Task: estimate the r2SCAN+D3(BJ) result for AuCdSn2 [P-6m2] (P-6m2 order with 25% unlike pairs) (remark: doubtful: it includes the strain energy of another functional's geometry).
Answer: energy measured from that of the P-6m2 ordering with an unlike-pair fraction of 50% 6.971 meV/atom